Calculated properties

β-Ga2O3, Ir_Ga center, oct. Ga site, uncharged, defect conc. 1E20/cm³, cell edges a > c > b by HSE06 (partly with r2SCAN force constants) + T-matrix and Boltzmann transport (remark: the same calculation in r2SCAN missed its lab check) → κL along a at room temperature 11.3 W/(m·K), κL along b at room temperature 18.1 W/(m·K), κph (⊥ ab, T = 300 K) 15.1 W/(m·K)
corundum (Al2O3), Cr_Al center, charge state -1, 4 unpaired electrons, free-carrier scattering neglected, defect concentration 1 × 10²⁰ cm⁻³ by PBEsol (partly with r2SCAN force constants) + T-matrix and Boltzmann transport (remark: the same calculation in r2SCAN missed its lab check on dopants that give free carriers; the defect's scattering is probably a little low; leaves out scattering by the defect's spin or reorientation; sensitive to a small gap between the defect's levels) → 300 K lattice thermal conductivity k⊥c 29.0 W/(m·K), κL ∥ c at room temperature 29.0 W/(m·K)
rutile GeO2, C_O center, -1 charge state with 1 unpaired spin, without phonon-carrier scattering, isotropic average by PBEsol (partly with r2SCAN force constants) + T-matrix and Boltzmann transport (remark: the same calculation in r2SCAN missed its lab check on dopants that give free carriers; the defect's scattering is probably a little low; leaves out scattering by the defect's spin or reorientation) → lattice thermal conductivity at room temperature for a defect concentration of 1 × 10¹⁷ cm⁻³ 44.9 W/(m·K), κL at room temperature with 1 × 10¹⁸ defects/cm³ 44.9 W/(m·K), κL at room temperature with 1 × 10¹⁹ defects/cm³ 44.5 W/(m·K), κph (T = 300 K, N_def = 1 × 10²⁰ cm⁻³) 41.0 W/(m·K), κL at room temperature with 1 × 10²¹ defects/cm³ 27.6 W/(m·K)
diamond cubic Si in Fd-3m, S_Si center, neutral charge state by HSE06 (partly with r2SCAN force constants) + T-matrix and Boltzmann transport (remark: the same calculation in r2SCAN missed its lab check; rough, as its electronic state depends on the k-points; the force constants are rough) → lattice thermal conductivity at room temperature for a defect concentration of 1 × 10¹⁷ cm⁻³ 173 W/(m·K), κL at room temperature with 1 × 10¹⁸ defects/cm³ 165 W/(m·K), κL at room temperature with 1 × 10¹⁹ defects/cm³ 127 W/(m·K), κph (T = 300 K, N_def = 1 × 10²⁰ cm⁻³) 60.9 W/(m·K)
ZnInGaO4 in R3m, Mn on Zn's site, ordered model, charge +3, 2 unpaired electrons, no free-carrier scattering, 1e20 defects/cm³, averaged over directions by HSE06 (partly with r2SCAN force constants) + T-matrix and Boltzmann transport (remark: the same calculation in r2SCAN missed its lab check on dopants that give free carriers; the defect's scattering is probably a little low; leaves out scattering by the defect's spin or reorientation; the real, disordered material conducts heat much less well) → κL (300 K, defect IFC perturbation only) 16.0 W/(m·K)
zinc blende ZnSe in F-43m, Sb_Zn center, q = +1, n_def = 1 × 10²⁰ cm⁻³, no scattering by free carriers by PBEsol (partly with r2SCAN force constants) + T-matrix and Boltzmann transport (remark: the same calculation in r2SCAN missed its lab check on dopants that give free carriers; from a small supercell, whose images affect the defect strongly) → phonon thermal conductivity at room temperature with the defect's mass mismatch but unchanged force constants 16.1 W/(m·K)
rutile SnO2 in P42/mnm, C_O center, q = -1, S = 1/2, no electron-phonon scattering, defect density 1e20 cm⁻³, orientational average by HSE06 (partly with r2SCAN force constants) + T-matrix and Boltzmann transport (remark: the same calculation in r2SCAN missed its lab check on dopants that give free carriers; the defect's scattering is probably a little low; leaves out scattering by the defect's spin or reorientation) → κ_lat at room temperature with boundary scattering (L = 20 nm) 11.5 W/(m·K), κ_lat at room temperature with boundary scattering (L = 100 nm) 21.7 W/(m·K), κ_lat at room temperature with boundary scattering (L = 1000 nm) 34.4 W/(m·K)
zinc blende AlSb, N_Sb center, q = -1, 1 unpaired spin, defect density 1e20 cm⁻³, without phonon-carrier scattering by PBEsol (partly with r2SCAN force constants) + T-matrix and Boltzmann transport (remark: the same calculation in r2SCAN missed its lab check on dopants that give free carriers; the defect's scattering is probably a little low; leaves out scattering by the defect's spin or reorientation) → κ_lat at room temperature with boundary scattering (L = 20 nm) 3.18 W/(m·K), κ_lat at room temperature with boundary scattering (L = 100 nm) 5.93 W/(m·K), κ_lat at room temperature with boundary scattering (L = 1000 nm) 11.1 W/(m·K)